First-principles data

Formula; System; Theory; Remark; Result
elementary step cyclo[C(C(C)(CH3))CHCHC(CH2)CHCH]* -> cyclo[C(C(C)(CH3))CHCHC(CH)CHCH]* + H* on the Ru(10-11) surface; -; optB88-vdW//rev-vdW-DF2; the same calculation in rev-vdW-DF2 missed its lab check; barrier height from the adsorbed reactant to the transition state 0.60 eV
an extra La atom in amorphous SiO2; charge 0, mean over cells' lowest sites; DFT-r2SCAN; "not checked against measurements; a learned potential made the glass"; "dissolution energy relative to bulk La 0.04 eV; solution energy relative to a free La atom -3.89 eV"